Simulation summary

Q: What does LDA give for ordered GeS0.25Se0.5Te0.25 (No. 6) (+3.38% [100]/[010] shear strain)?
A: The directionally averaged hole effective mass (harmonic mean) is 0.500 mₑ.

Q: What does WC give for ordered Mg0.25Cd0.25Zn0.5S (No. 38)?
A: The directionally averaged hole effective mass (harmonic mean) is 0.422 mₑ.

Q: What does PBE give for ordered W0.5Mo0.5SSe (No. 187)?
A: The directionally averaged hole effective mass (harmonic mean) is 0.757 mₑ.

Task: estimate the LDA result for ordered Sn0.5Ge0.5Se0.5Te0.5 (No. 26) (remark: doubtful: the gap is so narrow that the bands may be inverted).
Answer: directionally averaged hole effective mass (harmonic mean) 0.271 mₑ

Q: What does LDA give for YPb2BiO6 (Fm-3m) (remark: doubtful)?
A: The directionally averaged hole effective mass (harmonic mean) is 1.727 mₑ.

Task: estimate the r2SCAN result for rhombohedral BiFeO3 (R3c) (+1.5% biaxial strain in the (0001) plane) (remark: doubtful).
Answer: directionally averaged hole effective mass (harmonic mean) 1.527 mₑ

Q: What does vdW-DF give for ZrSnS3Se (No. 156) (+0.75% [1-100] uniaxial strain)?
A: The directionally averaged hole effective mass (harmonic mean) is 0.319 mₑ.

Task: estimate the AM05 result for In2Ga4ScAlSe12 (P1).
Answer: directionally averaged hole effective mass (harmonic mean) 0.795 mₑ

Task: estimate the PBE+D3(BJ) result for LaLuAl2O6 (No. 121).
Answer: directionally averaged hole effective mass (harmonic mean) 1.083 mₑ

Task: estimate the PBE result for GeSc4Te7 (No. 164) ((0001) biaxial strain, ε = +1.6%).
Answer: directionally averaged hole effective mass (harmonic mean) 0.498 mₑ

Q: What does PBEsol give for ordered Ge0.2Si0.8C (No. 160)?
A: The directionally averaged hole effective mass (harmonic mean) is 0.584 mₑ.

Task: estimate the GFN1-xTB (tight binding) result for ordered MoS1.5Se0.5 (No. 164) (remark: doubtful: it relaxed to a cell whose proportions differ from the given one's by over 8%).
Answer: directionally averaged hole effective mass (harmonic mean) 1.087 mₑ

Q: What does revPBE give for chalcopyrite MgSiN2 (No. 122) (+0.5% [001] uniaxial strain) (remark: doubtful: the differences between the cells may be largely numerical noise or rounding)?
A: The directionally averaged hole effective mass (harmonic mean) is 1.450 mₑ.

Task: estimate the PBEsol result for Li2Cu2SnS4 (I-42m).
Answer: directionally averaged hole effective mass (harmonic mean) 0.234 mₑ

Task: estimate the r2SCAN result for BaSnS3 (No. 194).
Answer: directionally averaged hole effective mass (harmonic mean) 0.641 mₑ

Q: What does mBJ give for wolframite-type MgWO4 ((010) biaxial strain, ε = -3%) (remark: doubtful)?
A: The directionally averaged hole effective mass (harmonic mean) is 1.769 mₑ.

Q: What does PBEsol give for ordered CdS0.5Se0.5 (No. 156) (+0.5% [11-20] uniaxial strain)?
A: The directionally averaged hole effective mass (harmonic mean) is 0.231 mₑ, the strain energy per atom is 0.074 meV per atom and the applied uniaxial stress (σ > 0 for tension) is 0.230 GPa.

Task: estimate the PBEsol result for Ba2SnTiO6 (No. 225) (-3% [110] uniaxial strain) (remark: doubtful).
Answer: directionally averaged hole effective mass (harmonic mean) 1.047 mₑ

Q: What does PBE give for 4H-ZnS (No. 186) ((0001) biaxial strain, ε = +1.5%)?
A: The directionally averaged hole effective mass (harmonic mean) is 0.385 mₑ, the strain energy per atom is 3.850 meV per atom and the ⟨σ∥⟩ (tension positive) is 2.063 GPa.
When unstrained ZnS (phase not stated) is measured, the hole mass is 0.58 m_e.

Q: What does PBE+D3(BJ) give for SnPtS4 (No. 164)?
A: The directionally averaged hole effective mass (harmonic mean) is 1.409 mₑ, the Voigt–Reuss–Hill shear modulus is 29.16 GPa, the Hill-averaged Young's modulus is 72.12 GPa, the elastic modulus C11 is 165.8 GPa and the elastic modulus C12 is 47.81 GPa.

Task: estimate the revPBE result for ordered Sn0.75Ge0.25O2 (No. 65) (-3% [001] uniaxial strain).
Answer: directionally averaged hole effective mass (harmonic mean) 1.544 mₑ, strain energy per atom 11.03 meV per atom and applied uniaxial stress (σ > 0 for tension) -9.941 GPa

Task: estimate the PBE result for ScGa2AlO6 (R3) (-2.25% biaxial strain in the (0001) plane, other dimensions held).
Answer: directionally averaged hole effective mass (harmonic mean) 1.984 mₑ

Q: What does PBE give for Cd6SeSTe4 (No. 143) (-2.4% [1-100] uniaxial strain)?
A: The directionally averaged hole effective mass (harmonic mean) is 0.149 mₑ.

Task: estimate the optB88-vdW result for ordered Hf0.5Ti0.5S2 (No. 164) (-1.2% [0001] uniaxial strain) (remark: doubtful: the gap is so narrow that the bands may be inverted).
Answer: directionally averaged hole effective mass (harmonic mean) 0.588 mₑ